Simulation summary

With DFT-r2SCAN, we obtain for the neutral O self-interstitial in Ti2VO5 (#15) (32-atom cell) (remark: doubtful) a total spin magnetic moment of the cell of 8 μB.
Calculations on AuCu2I2Br2 (Cmm2) with BLYP yield a D(E) averaged from about 0.4 eV below to about 0.4 eV above EF of 0.770 states/eV per atom.